First-principles data

formula, space group, system, method, result
RuCu4Al5, "C2/m, no. 12", -, r²SCAN, electronic DOS in a window of about ±0.2 eV centered on the Fermi energy 0.334 states/eV per atom; VRH shear modulus G 73.16 GPa; VRH Young's modulus 185.9 GPa; Hill-averaged Poisson ratio 0.271; polycrystalline longitudinal sound velocity 6.318 km s⁻¹; shear sound speed (polycrystalline) 3.543 km s⁻¹
Sr2FePtO6, "R-3, no. 148", at the lattice parameters of Ca2FePtO6, r²SCAN, electronic DOS in a window of about ±0.2 eV centered on the Fermi energy 0.486 states/eV per atom; spin polarization around the Fermi energy -5.52 %; largest local magnetic moment (spin contribution) 3.606 μ_B